{"compound": "elementary step RuO(CH2CHCHCH2)* → Ru(CH2CHCHCH2)* + O* on O-covered Ru(10-15) with 8.9 preadsorbed O atoms per nm²", "system": "lateral cell area: 1.35 nm²", "method": "RPBE//rev-vdW-DF2", "remark": "the layer rearranges into a higher form than its reference, and a lower one may exist; the search may have missed a lower arrangement of the layer", "activation barrier from the adsorbed reactant [eV]": 1.16, "reverse activation barrier from the separately adsorbed products [eV]": 1.51}
{"compound": "the reaction RhCl(PF3)2* → Rh(PF3)2* + Cl* on Rh(211) precovered with 7.3 CO per nm²", "system": "1.78 nm² cell", "method": "rev-vdW-DF2", "remark": "this method missed its lab check on clean surfaces' barriers; it may split as it lands", "activation barrier from the adsorbed reactant [eV]": 0.14}
{"compound": "Mo(CH2CHCH2)4(ads) → Mo(CH2CHCH2)3(CH2CHCH)(ads) + H(ads) on Mo(110) at a CH2CHCH2 precoverage of 2.9 nm⁻²", "system": "lateral cell area: 1.75 nm²", "method": "r²SCAN+rVV10//rev-vdW-DF2", "remark": "the same calculation in rev-vdW-DF2 missed its lab check on clean surfaces' barriers; the layer rearranges into a higher form than its reference, and a lower one may exist; the search may have missed a lower arrangement of the layer; a lower path may have been missed", "activation barrier from the adsorbed reactant [eV]": 0.72}
{"compound": "dissociation of adsorbed CF3CO into adsorbed CCF3 and O on Ir(100)", "method": "RPBE//rev-vdW-DF2", "activation barrier from the adsorbed reactant [eV]": 0.62}